First-principles data

With r2SCAN+D4, we obtain for TaPtTe₅ (Cmcm) an atomic volume of 28.5 A^3/atom.